Crystal; Symmetry; Case; Functional; Ionization energy [eV]; measured
Ga2NAs; R3m; (11-20) surface, 7.2 Å film; PBE; 4.81; -
(0001) InGaO3 surface; No. 148; slab thickness = 14.1 Å; PBEsol; 6.21; -
tiemannite (HgSe); -; (110) surface plane, slab thickness = 4.3 Å; r2SCAN; 5.55; HgSe (F-43m): ionisation energy 5.8 eV (photoelectric threshold)
(11-20) ordered SnS0.2Se0.8 surface; No. 166; slab thickness = 8.4 Å; PBEsol; 4.55; -
PbSe; No. 63; atomically thin sheet, 1 monolayer; PBE; 4.42; -
SiO2; -; (001) thin film, ~7 Å thick, outermost O replaced by Se; PBE+D3; 6.44; -
WS2; -; neutral W vacancy in a sheet, 36-atom cell; PBEsol; 5.57; -
(11-20) InBP2 surface; No. 156; slab thickness = 3.7 Å; PBE+D3(BJ); 5.26; -
GaAl4P5; I-4; (100) surface, 13.1 Å film; PBEsol; 5.52; -
(010) Ca4CTeI2 surface; No. 12; slab thickness = 6.2 Å; PBEsol; 2.31; -
ordered GaSe0.5S0.5; No. 164; atomically thin sheet, 2-layer; PBE+D3; 5.60; -
(100) orthorhombic perovskite SrHfO3 surface; No. 62; slab thickness = 8.7 Å; r2SCAN+D3(BJ)-ATM; 6.07; -
AlGaPAs; Pmc21; (010) surface, 13.6 Å film; PBEsol+D3; 5.17; -
(10-10) wurtzite MgTe surface; -; slab thickness = 12.0 Å; LDA; 6.10; -
(11-20) ordered MgS0.5Se0.5 surface; No. 156; slab thickness = 4.1 Å; PBE; 6.14; -
(11-20) ordered Ga0.6Al0.4P surface; No. 160; slab thickness = 7.7 Å; PBE+D3; 5.66; -